Calculated properties

Crystal & Symmetry & Case & Theory & Remark & Result \\
\hline
reaction 1/2 [Cu(iPr-amd)]2(g) + 3 Al(CH3)3(g) → CuAl2(s) + Al(iPr-amd)(CH3)2(g) + 7/4 C2H4(g) + 7/2 CH4(g) & - & iPr-amd: N,N'-diisopropylacetamidinate & rev-vdW-DF2 & this method missed its lab check, putting depositions too far uphill & ΔEel for the reaction -3.11 eV; ΔrG at 200 °C, pi = 1 bar for every gas -4.11 eV; ΔrG at 300 °C, pi = 1 bar for every gas -4.33 eV; ΔrG at 400 °C, pi = 1 bar for every gas -4.53 eV \\
interstitial N at the metastable form of the coincidence interface of RuAl(110) with O-terminated α-quartz SiO2(0001) & - & minimum-energy interstitial site, 1 solute atom/1.26 nm², supercell matching 10:6 surface cells, rotation θ = 0°, ε(SiO2) = 1.1%, -1% & r²SCAN & not checked against measurements; an idealized interface, with no sites tried inside the SiO2; the partner has distorted; the clean interface may be only metastable; may not be fully relaxed; the host has moments that may be an artifact; the interface was relaxed in a higher electronic state & E_segr vs interstitial solute in bulk RuAl (<0 = bound) -1.79 eV \\
amorphous phase of In-Ga-Zn-O with 2:2:1 cation stoichiometry & - & Ga atom (bonded to 4 O at 1.80 to 1.92 Å), defect-free quenched configuration #3 & r²SCAN with semicore states & such values missed their lab check; a learned potential made the glass & ⁷¹Ga quadrupole coupling C_Q (eQV_zz/h) 22.3 MHz \\
GaAs (F-43m) with 6.25% of the Ga atoms replaced by Be (1.4×10²¹ cm⁻³) & - & neutral dopants on a regular lattice, r2SCAN cell of the dopant-free crystal, SOC off & TASK on r²SCAN geometries & not checked against measurements & VBM shift upon doping, with host-core alignment 0.100 eV; Bloch spectral weight of the VB edge 99 %; proportion of the VBM wavefunction residing on Be 0.9 %; dopant-induced CB edge shift (host-core reference) 0.179 eV; Bloch spectral weight of the CB edge 98 %; CBM weight on Be 1.2 % \\
GaAs & P63mc & twin-like I3 (T2) stacking fault on (0001) planes, spacing between periodic images d = 53 Å & HSE06 on r²SCAN geometries & - & computed band gap of the perfect crystal 1.354 eV \\
amorphous SiO2 with 4.1 OH per 100 Å² of surface & - & reaction O-H* + HfCpCl3 → O-Hf(C5H5)Cl2* + HCl (HfCpCl3 = trichloro(cyclopentadienyl)hafnium), supercell area 1.45 nm², p_gas = 10 Pa & transition-state theory on r²SCAN+rVV10 & this method missed its lab check on sticking probabilities; a lower path may exist; one patch of a glass that a learned potential made; the slab has a lower form & lg(r_net / s⁻¹) per site, competing pathways excluded, T = 150 °C 2.9; lg(r_net / s⁻¹) per site, competing pathways excluded, T = 250 °C 1.9; lg(r_net / s⁻¹) per site, competing pathways excluded, T = 350 °C 1.2; lg(r_net / s⁻¹) per site, competing pathways excluded, T = 450 °C 0.7 \\
gaseous SeH(NMe2)⁻ & - & doublet, in loosely held pieces, anion of: (dimethylamido)hydridoselenium & ωB97X-D3(BJ) & - & closest Se-H distance 1.470 Å; d(Se–N) 4.361 Å \\
a-InGaZnO4 & - & 96 O atoms, defect-free quenched configuration #4 & r²SCAN & not checked against measurements; a learned potential made the glass & average initial-state chemical shift in O 1s binding energy for the 3 atoms coordinated to 2 In and 1 Zn, with respect to the mean over all oxygen atoms -0.48 eV; average initial-state chemical shift in O 1s binding energy for the 6 atoms coordinated to 2 In and 2 Zn, with respect to the mean over all oxygen atoms 0.25 eV; average initial-state O 1s binding energy shift of the 6 atoms coordinated by 3 In, relative to the average over all O atoms -0.56 eV; average initial-state chemical shift in O 1s binding energy for the 5 atoms coordinated to 3 In and 1 Ga, with respect to the mean over all oxygen atoms -0.02 eV; average initial-state chemical shift in O 1s binding energy for the 6 atoms coordinated to 1 In and 2 Ga, with respect to the mean over all oxygen atoms -0.03 eV; average O 1s binding energy of the 6 atoms bound to 1 In, 2 Ga and 1 Zn relative to that of all O atoms (initial-state approximation) 0.09 eV \\
splitting of surface-bound N2H4 into 2 surface-bound NH2 fragments on molybdenum(110) with a pre-existing fluorine coverage of 7.1 atoms per nm² & - & simulation cell of 1.12 nm² in the surface plane & harmonic transition-state theory on RPBE//rev-vdW-DF2 & the layer rearranges into a higher form than its reference, and a lower one may exist; any barrier to entering the layer is left out & decadic logarithm of the reactive sticking coefficient at 300 °C in the absence of blocking by the layer -1.1 \\
Ni on S's site in free-standing monolayer 2H-WS2 & - & - & rev-vdW-DF2 & such values missed their lab check & (0/−1) CTL above the VBM 1.88 eV; (0/−1) CTL below the CBM -0.02 eV; absolute (0/-1) transition level (vacuum level = 0) -4.05 eV \\
alpha-Al2O3 & R-3c & Ca_{Al}, q = -1 & HSE & - & on-site IFC of Ca (softest axis) 13.8 eV/Å²; on-site IFC of Ca (intermediate axis) 25.1 eV/Å²; on-site IFC of Ca (stiffest axis) 25.1 eV/Å² \\
polar o-HfO2 with 18.8% of the cations replaced by Ti & - & fully relaxed, one Hf26Ti6O64 special quasirandom structure (SQS), single-domain, x_1 along the long axis and x_3 along P, with P referenced to fluorite & r²SCAN & not checked against measurements; functionals disagree widely & effective piezoelectric coefficient d33,f of a clamped film along c -8.99 pm/V \\
GaN & - & Ag_{i} & HSE06 + a hydrogenic model with r²SCAN's band mass & a lower state may be missing; less sure for a partly filled d or f shell; the host's gap may be too narrow; this method missed its lab check & (+1/0) CTL above the VBM 3.19 eV; (+1/0) CTL below the CBM 0.03 eV \\
dissociative electron attachment to gas-phase Bi(SiH3) giving SiH3⁻ and Bi & - & - & r²SCAN-D4//ωB97X-D3(BJ) & not checked against measurements & reaction threshold energy from thermochemistry at 0 K 0.67 eV \\
Au & Fm-3m & free-standing wire, 1.04 nm across and running along [110],, periodic cell containing 14 atoms & PBEsol on rescaled r²SCAN geometries & this method missed its lab check on elements' work functions & work function Φ 5.17 eV \\
the gas-phase dissociative ionization e⁻ + SnF2Br → SnF2 + Br⁺ + 2 e⁻ & - & - & r²SCAN-D4//ωB97X-D3(BJ) & not checked against measurements & reaction threshold energy from thermochemistry at 0 K 13.13 eV \\
gaseous WFCl & - & name: chlorofluorotungsten & r²SCAN-D4//ωB97X-D3(BJ) & a ground state's spin is unsure & relative electronic energy of the quintet state (triplet = 0) -0.44 eV \\
amorphous HfO2 with 6.7 OH per 100 Å² of surface & - & reaction OH* + benzotriazole → C6H4N3* + H2O, supercell area 1.19 nm², p_gas = 10 Pa & transition-state theory on ωB97M-V//r²SCAN+rVV10 & not checked against measurements; one patch of a glass that a learned potential made; other bonds change too & Ea for desorption of the gaseous product (Arrhenius, 250 °C) 1.73 eV; log10 k in s⁻¹ for the product desorption step at 250 °C 0.1 \\
clean (110)-oriented RuAl surface & - & surface Ru atom (bonded to H, 6 Al and 4 Ru, and to C of the adsorbate; level with the adsorbate-free surface's top heavy atom) beside reacted HfCp(NMe2)3 (split into C11H22HfN3 (on Al and Ru) and H (on Ru)), areal coverage of 1.00 per square nanometer & PBEsol ΔSCF on r²SCAN+rVV10 geometries & its lab check passed, but had no case like this; other products may be lower & ΔEB(Ru 3d5/2) relative to the substrate line -0.01 eV \\
dissociation of adsorbed Al(N(CH3)2)(CH3)2 into adsorbed Al(CH3)2 and adsorbed N(CH3)2 on Al/Sc-terminated Al3Sc(111) & - & - & rev-vdW-DF2 & this method missed its lab check & forward activation barrier from the adsorbed reactant 0.61 eV; transition-state level on the energy profile, with the gas-phase reactant as zero -1.04 eV \\
gaseous AlH2(nBu)⁻ & - & doublet, anion of: butyldihydridoaluminium & ωB97X-D3(BJ) & - & zero-point vibrational energy (ZPVE) 3.621 eV \\
clean, distorted cubic TaN(100) surface & - & surface Ta atom (bonded to 5 N, and to O of the adsorbate; 0.6 Å below the adsorbate-free surface's top heavy atom) beside reacted acetic acid (split into C2H3O (on Ta) and OH (on Ta)), areal coverage of 0.65 per square nanometer & RPBE ΔSCF on r²SCAN+rVV10 geometries & its lab check passed, but had no case like this; the thin slab distorts; the surface is metastable, as it has a lower form; the slab is probably too thin, so it may be 0.4 eV off; its calibration, in a metal, may not carry over; other products may be lower & Ta 4f7/2 core-level binding energy relative to EF (calibrated against one experimental peak) 23.74 eV \\
near-interfacial V_O defect with one Cl atom added, a-SiO2 on a-InGaZnO4, model #2 & - & 1.7 angstroms inside the SiO2 (amorphous) from interface 1 & HSE & one site in one model; this method missed its lab check & isotropic hyperfine coupling constant A_iso of the 29Si nucleus with the most spin density, charge state 0 -1185.2 MHz \\
rhombohedral Bi2Te3 & R-3m & C_{Te}, at the 6c lattice site, which has 3 bismuth and 2 tellurium atoms as neighbours (mean distance 3.36 Å) & r²SCAN+rVV10 with HSE06 band edges & spin-orbit coupling matters here, and is left out; this method missed its lab check & (−1/−2) CTL above the VBM 0.42 eV; (−1/−2) CTL below the CBM 0.42 eV \\
the gas-phase reaction Mn(mmp)2 → Mn(mmp) + mmp & - & mmp: 1-methoxy-2-methyl-2-propoxo & PBE0-D3(BJ) & - & d_min(Mn-O) to the leaving ligand in the reactant 1.894 Å; upper end of the range of Mn–O distances to the leaving ligand in the optimized reactant structure 2.281 Å; total Wiberg-Mayer bond order to the leaving ligand 0.61; QTAIM charge of the leaving ligand in the reactant -0.73 e; vertical electronic dissociation energy (unrelaxed fragments) 430 kJ mol⁻¹ \\
short-circuited Ag/KNbO3/Ag heterostructure (tetragonal P4mm film, all layers (001)-oriented) & - & 16 cation planes thick, ending in NbO2 below and KO above, fcc Ag strained to fit the film, abrupt single-domain model, polarized toward the top interface & RPBE on r²SCAN+rVV10 geometries & not checked against measurements; sensitive to the k-mesh; carriers spilled into the film in r2SCAN+rVV10, so barriers and fields reflect a pinned band edge, not the interface & out-of-plane electric field E_film (negative if opposed to the polarization P) 3.7 MV/cm \\
NiPr2⁺ (isomerized) + Zn + 2e⁻ channel in electron-impact ionization of gas-phase Zn(NiPr2) & - & - & r²SCAN-D4//ωB97X-D3(BJ) & not checked against measurements & reaction threshold energy from thermochemistry at 0 K 5.82 eV \\
N on O's site in amorphous In-Ga oxide (In:Ga = 1:1) & - & at an O site originally bonded to Ga at 1.98 Å, Ga at 2.04 Å, In at 2.16 Å, In at 2.54 Å & r²SCAN & a learned potential made the glass; not checked against measurements, and a related check on crystals missed; a single hole may be bound too weakly; one site in one model & correlation energy U including structural relaxation -0.51 eV \\
Mn(NH3)(OH)(H2O)4²⁺ (aq) & - & octahedral coordination, spin multiplicity 5 & ωB97M-V/SMD//B3LYP-D4 with no outer waters & - & IAO charge on Mn 1.68 e; intrinsic atomic orbital charge on the ammonia ligand 0.27 e; mean q_IAO per H₂O ligand 0.13 e; sum of IAO atomic charges over the OH ligand -0.46 e; IAO partial charge of the most positively charged hydrogen atom 0.451 e; atomic spin population of manganese 3.91 \\
amorphous phase of In-Ga-Zn-O with 2:3:1 cation stoichiometry & - & Ga atom (bonded to 5 O; 3.37 Å from the defect) at an O vacancy holding one H (charge -1; as H on metal; the missing O was bonded to 2 In and 1 Ga; nearest metals Ga at 1.8 Å, In at 2.2 Å, In at 2.2 Å, Ga at 3.4 Å and In at 3.5 Å) & r²SCAN & not checked against measurements; a learned potential made the glass; it may ionize in a larger cell; metals trap two of the electrons, and in HSE06 such forms are almost never as stable as charge +1; includes a lasting rearrangement of the glass; without the cell's charged background, about 0.2 eV higher per unit of positive charge; with the core hole its sign may differ & initial-state Ga 1s core-level binding energy shift relative to the Ga average in the defect-free film -0.36 eV; initial-state Ga 1s core-level shift (CLS) from the same atom's binding energy in the pristine structure -0.09 eV \\
InAs & - & Li_{i}, +1 charge state, 1 × 10²⁰ defects per cm³, at 300 K within the relaxation time approximation, excluding scattering by free carriers & r²SCAN + T-matrix and Boltzmann transport & this method missed its lab check on dopants that give free carriers; the defect's scattering is probably a little low; the host's gap nearly or wholly closes in this functional & phonon frequency at 50% thermal conductivity accumulation 1.0 THz; phonon MFP Λ at κ_cum/κL = 50% 410 nm \\
adsorbate-free W(110) & - & C atom (bonded to 2 H and 2 C; one of 2 alike) of intact adsorbed BuOH, areal coverage of 0.88 per square nanometer & PBEsol ΔSCF on r²SCAN+rVV10 geometries & its lab check passed, but had no case like this & C 1s core-level binding energy relative to EF (calibrated against one experimental peak) 285.02 eV \\